Simulation summary

## HgPSe2 [R-3m], under 1 GPa
PW91 results
density of states within about 0.2 eV of the Fermi level: 0.489 states/eV per atom
mean Fermi velocity: 6.840 10⁵ m/s

## Co2P [Fm-3m]
optB86b-vdW results
density of states within about 0.2 eV of the Fermi level: 0.526 states/eV per atom
mean Fermi velocity: 4.861 10⁵ m/s
shear modulus (Hill average): 114.4 GPa
Young's modulus (Hill average): 294.8 GPa
elastic constant C11: 439.4 GPa
elastic constant C12: 128.5 GPa

## TaPbSe2 [P-6m2], under 2 GPa
revPBE results
density of states within about 0.2 eV of the Fermi level: 0.430 states/eV per atom
mean Fermi velocity: 5.017 10⁵ m/s

## WReSe4 [P-6m2]
DFT-PBE results
density of states within about 0.2 eV of the Fermi level: 0.537 states/eV per atom
spin polarisation near the Fermi level: 24.91 %
largest spin moment on one atom: 0.500 μB

## Hf2Mo2C3N [R3m]
DFT-PBEsol results
density of states within about 0.2 eV of the Fermi level: 0.332 states/eV per atom

## ScAuGe [P6_3mc]
DFT-r2SCAN results
remark: doubtful
density of states within about 0.2 eV of the Fermi level: 0.133 states/eV per atom

## ErTlSe2 [R-3m]
PW91 results
density of states within about 0.2 eV of the Fermi level: 3.901 states/eV per atom
mean Fermi velocity: 0.428 10⁵ m/s
spin polarisation near the Fermi level: -96.41 %
largest spin moment on one atom: 2.614 μB

## RuPd2NiGe2 [P-4m2], +0.5% equibiaxial strain in (001)
AM05 results
density of states within about 0.2 eV of the Fermi level: 0.762 states/eV per atom

## CrWB2 [Amm2]
DFT-PBEsol results
density of states within about 0.2 eV of the Fermi level: 0.573 states/eV per atom
mean Fermi velocity: 4.164 10⁵ m/s

## NbSi3C3Sn [Cm], at the lattice parameters of GeSi3C3Sn
DFT-PBEsol results
density of states within about 0.2 eV of the Fermi level: 0.398 states/eV per atom

## ZnZrO3 [Pm-3m], under 6 GPa
rSCAN results
remark: doubtful
density of states within about 0.2 eV of the Fermi level: 0.123 states/eV per atom

## Hf2NCl [P-6m2]
DFT-r2SCAN results
density of states within about 0.2 eV of the Fermi level: 0.282 states/eV per atom
mean Fermi velocity: 4.496 10⁵ m/s